At the r2SCAN meta-GGA level, tetragonal ZrNi2Pt in P4/mmm, tetragonal shows a cohesive energy with spin-orbit coupling of 5.64 eV/atom.

At the r2SCAN+rVV10 level, orthorhombic rubidium tetrathiotungstate (Rb2WS4) in Pnma, orthorhombic shows a cohesive energy with spin-orbit coupling of 4.29 eV/atom.

According to r2SCAN+rVV10, rhombohedral La7OsCl12 in R-3, rhombohedral has a cohesive energy with spin-orbit coupling of 4.93 eV/atom.

At the r2SCAN+rVV10 level, orthorhombic platinum(II) sulfate (PtSO4) in Ibam, orthorhombic shows a cohesive energy with spin-orbit coupling of 4.33 eV/atom.

At the r2SCAN meta-GGA level, rhombohedral MgCr2HfS6 in R3, rhombohedral shows a cohesive energy with spin-orbit coupling of 4.55 eV/atom.

At the r2SCAN meta-GGA level, rhombohedral Rb2ZrW3O12 in R-3m, rhombohedral shows a cohesive energy with spin-orbit coupling of 6.13 eV/atom.

According to r2SCAN meta-GGA, cubic LaIrF6 in Fm-3m, cubic has a cohesive energy with spin-orbit coupling of 4.87 eV/atom.

At the r2SCAN+rVV10 level, TaP4S5Cl5 in P-1 shows a cohesive energy with spin-orbit coupling of 3.70 eV/atom.

At the r2SCAN+rVV10 level, monoclinic KOsONCl5 in P21/m, monoclinic shows a cohesive energy with spin-orbit coupling of 3.61 eV/atom.

According to r2SCAN meta-GGA, rhombohedral K2ZrW3O12 in R-3m, rhombohedral has a cohesive energy with spin-orbit coupling of 6.12 eV/atom.

According to r2SCAN meta-GGA, monoclinic Ni8PtB2 in C2/m, monoclinic has a cohesive energy with spin-orbit coupling of 5.02 eV/atom.

At the r2SCAN meta-GGA level, Rb2KIrF6 in C2/m shows a cohesive energy with spin-orbit coupling of 3.93 eV/atom.

At the r2SCAN meta-GGA level, hexagonal Rb3IrF8 in P63mc, hexagonal shows a cohesive energy with spin-orbit coupling of 3.72 eV/atom.

According to r2SCAN meta-GGA, monoclinic La2Y3Ir2 in C2/m, monoclinic has a cohesive energy with spin-orbit coupling of 5.29 eV/atom.

At the r2SCAN meta-GGA level, monoclinic K5OsO6 in C2/m, monoclinic shows a cohesive energy with spin-orbit coupling of 3.97 eV/atom.

At the r2SCAN meta-GGA level, RbLiOs2O8 in C2/m shows a cohesive energy with spin-orbit coupling of 4.74 eV/atom.